Calculated properties

## β-tellurium dioxide (Pbca)
r²SCAN+rVV10 shifted to the HSE06 gap results
refractive index at 589 nm for light polarized along a: 2.32
real part of the refractive index for E ∥ b at 589 nm: 2.26
refractive index nc at 589 nm: 2.01
experiment: refractive index = 2.18 (tellurite, orthorhombic, at 671 nm)

## RbMnIO₆ (P312)
r²SCAN shifted to the HSE06 gap results
no(589 nm): 1.99
refractive index nc at 589 nm: 1.80

## NaMgAsO₄ (Pnma)
r²SCAN shifted to the HSE06 gap results
refractive index at 589 nm for light polarized along a: 1.66
real part of the refractive index for E ∥ b at 589 nm: 1.65
refractive index nc at 589 nm: 1.70

## Na2SbAsTe4 (P2/m)
r²SCAN+rVV10 shifted to the HSE06 gap results
refractive index nc at 589 nm: 4.57
RI (589 nm, ⊥ bc plane): 5.41
real part of the refractive index for E ∥ b at 589 nm: 5.98

## Mg₉V₁₀O₂₄ (P1̄)
r²SCAN+U shifted to the HSE06 gap results
refractive index at 589 nm in a direction 45° from the a axis: 2.01
index of refraction at 589 nm for light polarized 44° from the c-axis: 2.04
refractive index for 589 nm light polarised at an angle of 40° to the b-axis: 2.12

## Sr2WMoO6 (P21/c)
r²SCAN+U shifted to the HSE06 gap results
refractive index at 589 nm in a direction 4° from the a axis: 2.50
real part of the refractive index for E ∥ b at 589 nm: 2.52
index of refraction at 589 nm almost perpendicular to the ab-plane: 3.14

## C₄H₄N₄O₈ (P1̄)
r²SCAN+rVV10 shifted to the HSE06 gap results
refractive index at 589 nm for light polarized along a: 1.66
refractive index for 589 nm light polarised at an angle of 24° to the b-axis: 1.70
index of refraction at 589 nm for light polarized 29° from the c-axis: 1.79

## KPb₂F₅ (Cmcm)
r²SCAN shifted to the HSE06 gap with spin–orbit coupling results
refractive index at 589 nm for light polarized along a: 1.65
real part of the refractive index for E ∥ b at 589 nm: 1.63
refractive index nc at 589 nm: 1.64

## YZnInTe₃ (P2₁/m)
r²SCAN+rVV10 shifted to the HSE06 gap results
index of refraction at 589 nm for light polarized 27° from the c-axis: 3.58
real part of the refractive index for E ∥ b at 589 nm: 3.65
refractive index at 589 nm in a direction 43° from the a axis: 3.66

## CrW₃(PO₄)₆ (P1)
r²SCAN+U shifted to the HSE06 gap results
refractive index at 589 nm in a direction 56° from the a axis: 1.81
refractive index at 589 nm in a direction 41° from the a axis: 1.84
refractive index for 589 nm light polarised at an angle of 29° to the b-axis: 1.89

## OsSe₂Br₁₂ (C2/m)
r²SCAN+rVV10 shifted to the HSE06 gap results
real part of the refractive index for E ∥ b at 589 nm: 2.76
refractive index nc at 589 nm: 2.82
RI (589 nm, ⊥ bc plane): 3.20

## InAsSe₃ (C2/m)
r²SCAN+rVV10 shifted to the HSE06 gap results
index of refraction at 589 nm for light polarized 5° from the c-axis: 2.76
real part of the refractive index for E ∥ b at 589 nm: 3.04
principal refractive index at 589 nm (axis close to the bc-plane normal): 3.10

## Cs₂Y₂PuS₆ (C2/m)
r²SCAN+rVV10 shifted to the HSE06 gap results
index of refraction at 589 nm almost perpendicular to the ab-plane: 2.09
refractive index at 589 nm in a direction 30° from the a axis: 2.30
refractive index for 589 nm light polarised at an angle of 30° to the b-axis: 2.35

## Mn₃Cr₃Sb₂O₁₆ (Cm)
r²SCAN+U shifted to the HSE06 gap results
real part of the refractive index for E ∥ b at 589 nm: 2.25
index of refraction at 589 nm for light polarized 14° from the c-axis: 2.38
refractive index at 589 nm in a direction 15° from the a axis: 2.69

## K₂AgSrCl₅ (Cmc2₁)
r²SCAN+rVV10 shifted to the HSE06 gap results
refractive index at 589 nm for light polarized along a: 1.71
real part of the refractive index for E ∥ b at 589 nm: 1.70
refractive index nc at 589 nm: 1.70

## PrScS₃ (Pnma)
r²SCAN shifted to the HSE06 gap results
refractive index at 589 nm for light polarized along a: 2.84
real part of the refractive index for E ∥ b at 589 nm: 2.76
refractive index nc at 589 nm: 2.78

## KTlFeCl₅ (C2/c)
r²SCAN+U+rVV10 shifted to the HSE06 gap results
index of refraction at 589 nm for light polarized 61° from the c-axis: 1.88
refractive index at 589 nm in a direction 15° from the a axis: 1.94
real part of the refractive index for E ∥ b at 589 nm: 2.00

## SrGeSe₂ (Pmc2₁)
r²SCAN+rVV10 shifted to the HSE06 gap results
refractive index at 589 nm for light polarized along a: 3.82
real part of the refractive index for E ∥ b at 589 nm: 3.06
refractive index nc at 589 nm: 3.06

## orthorhombic perovskite CaCrO₃
r²SCAN+U shifted to the HSE06 gap results
refractive index at 589 nm for light polarized along a: 2.84
real part of the refractive index for E ∥ b at 589 nm: 3.22
refractive index nc at 589 nm: 3.09

## MgZn₆Mn₁₂O₂₄ (P1)
r²SCAN+U shifted to the HSE06 gap results
refractive index for 589 nm light polarised at an angle of 46° to the b-axis: 2.12
RI at 589 nm (other vibration direction at 46° to the b-axis): 2.27
refractive index at 589 nm in a direction 27° from the a axis: 2.40

## BiTiBO₅ (C2/c)
r²SCAN shifted to the HSE06 gap results
refractive index at 589 nm in a direction 3° from the a axis: 2.43
real part of the refractive index for E ∥ b at 589 nm: 2.49
index of refraction at 589 nm almost perpendicular to the ab-plane: 2.49

## Ca₂YbAsCl₃ (P4/mmm)
r²SCAN+rVV10 shifted to the HSE06 gap results
no(589 nm): 2.32
refractive index nc at 589 nm: 2.66

## Ni₂Fe₃V(PO₄)₆ (R3)
r²SCAN+U shifted to the HSE06 gap results
no(589 nm): 2.07
refractive index nc at 589 nm: 2.03

## alumina (Al₂O₃) (C2/c)
r²SCAN shifted to the HSE06 gap results
principal refractive index at 589 nm (axis close to the bc-plane normal): 1.58
real part of the refractive index for E ∥ b at 589 nm: 1.58
index of refraction at 589 nm for light polarized 9° from the c-axis: 1.60
experiment: Al2O3 (sapphire, R-3c): refractive index = 1.7686 (at 589.3 nm, in the basal plane, 293 K)